First-principles data

a-InGaZnO₄ (low density, 4.75 g/cc), Ga atom (neighbours O at 1.88, 1.90 and 1.92 Å; nearest metal Ga at 2.81 Å; 1.78 Å from the defect) with the most spin in its sphere at an O vacancy with two H 3.0 Å away (charge +1; as H2; the missing O was bonded to 1 Ga and 2 Zn; the metals nearest to the vacant site are Ga at 1.8 Å, Zn at 2.6 Å, Zn at 2.8 Å, In at 3.1 Å and Ga at 3.7 Å) by r²SCAN (remark: a learned potential made the glass; the structure isn't a minimum in HSE06; this form is never the stable one in HSE06) → spin-up minus spin-down s-electron count in the atomic PAW sphere 0.152 electrons, spin-up minus spin-down p occupancy of the atom's PAW sphere 0.118 electrons, d contribution to the atomic spin moment inside the PAW sphere 0.005 electrons